An arsenic dopant on a tellurium site (AsTe) in TiGeTe6 (C2/m) (site 4i at 0.35 0 0.98, in the growth that favours it most) was studied in r2SCAN+rVV10 with HSE06 band edges, where its formation energy with Fermi level at valence band top (charge 0) equals 0.47 eV and its formation energy with Fermi level at valence band top (charge -1) equals 0.47 eV.